{"formula": "SnSeS", "sg": "P1", "case": "sheet, 2 layers", "xc": "DFT (LDA)", "remark": "doubtful", "electron affinity [eV]": 5.66}
{"formula": "tetragonal SnCe₂SiO₈", "sg": "I4̄m2, tetragonal", "xc": "DFT-PBE", "static dielectric constant": 43.4}
{"formula": "tetragonal sodium lanthanum lutetium oxide (Na₂LaLuO₄)", "sg": "I4̄m2, tetragonal", "xc": "DFT-PBE", "mean electronic relative permittivity": 3.764, "long-wavelength refractive index (mean over directions)": 1.940, "birefringence (extraordinary less ordinary index)": 0.033}
{"formula": "hexagonal tungsten titanium carbide (WTiC₂)", "sg": "P6̄m2, hexagonal", "xc": "DFT-r2SCAN", "density [g/cm³]": 8.868, "mean distance to the nearest neighbour [Å]": 2.083, "mean distance from Ti to its 4 nearest neighbours [Å]": 2.093}
{"formula": "monoclinic Al₃PAsSb(010) surface", "sg": "Cm, monoclinic", "case": "d_slab = 8.2 Å", "xc": "HSE06@PBE", "ionization energy [eV]": 5.71}
{"formula": "tetragonal Mn-Pd-Ni compound MnPdNi₆", "sg": "P4/mmm, tetragonal", "xc": "DFT-PBEsol", "lattice constant a [Å]": 3.546, "lattice constant c [Å]": 7.103}
{"formula": "orthorhombic Ta-Nb-W-Mo compound Ta₂NbWMo₂", "sg": "Cmm2, orthorhombic", "case": "Sn_Nb, sublattice concentration 1/4", "xc": "DFT-r2SCAN", "density of states within about 0.4 eV of the Fermi level [states/eV per atom]": 0.650}
{"formula": "rhombohedral gallium aluminum arsenide (Ga₃Al₂As₅)", "sg": "R3m, rhombohedral", "case": "(112̄0) surface plane, d_slab = 4.1 Å", "xc": "DFT-PBE", "surface energy [J/m2]": 0.48}
{"formula": "monoclinic Mg-Al compound MgAl₅(010) surface", "sg": "C2/m, monoclinic", "case": "d_slab = 4.4 Å", "xc": "DFT-PBEsol", "work function [eV]": 4.07}
{"formula": "MgSn3O4", "sg": "I4mm", "case": "sheet, 1 layer", "xc": "DFT (LDA)", "remark": "doubtful", "electron affinity [eV]": 3.03}
{"formula": "hexagonal Au-Cd compound AuCd(112̄0) surface", "sg": "P6̄m2, hexagonal", "case": "d_slab = 6.1 Å", "xc": "PBE+D3", "remark": "doubtful", "density of states within about 0.2 eV of the Fermi level [states/eV per atom]": 0.311}
{"formula": "Ge3Si3N8", "sg": "Pm", "case": "neutral Ge vacancy (site 3 of 3), 28-atom cell", "xc": "rVV10", "remark": "doubtful: the moment doesn't fit the electron count, so bands are partly filled on this k-mesh", "net spin moment of the cell [μB]": 2.116, "largest spin moment on one atom [μB]": 0.510}